First-principles data

amorphous InGaZnO4 (cooled at 270 K/ps), O atom (bonded to 1 In and 2 Ga; 3.19 Å from the defect) at an O vacancy (charge 0; the missing O was bonded to 2 In and 1 Ga; nearest metals Ga at 1.6 Å, In at 1.7 Å, In at 2.5 Å, In at 3.5 Å and In at 3.5 Å); LAK on r²SCAN geometries (remark: such values missed their lab check; a learned potential made the glass); C_Q (e²qQ/h) of ¹⁷O 5.74 MHz